Computed values

Crystal & Symmetry & Functional & Directionally averaged Drude plasma energy [eV] \\
\hline
trigonal GeSiTe3 & P-31m & r2SCAN+rVV10, from the Fermi surface & 2.73 \\
CrB-type AlHf & Cmcm & r2SCAN, from the Fermi surface & 4.83 \\
Co5Ga & C2/m & r2SCAN, from the Fermi surface & 5.68 \\
YHfN2 & R-3m & r2SCAN, from the Fermi surface & 6.37 \\
rhombohedral Al4C5Ta2 & R-3m & r2SCAN, from the Fermi surface & 2.93 \\
monoclinic Cu4Ni3Zn & C2/m & r2SCAN, from the Fermi surface & 5.25 \\
monoclinic Ba4Bi5Sn2 & P2/m & r2SCAN+rVV10, from the Fermi surface & 3.44 \\
tetragonal InNi2Sc2 & P4/mbm & r2SCAN, from the Fermi surface & 3.34 \\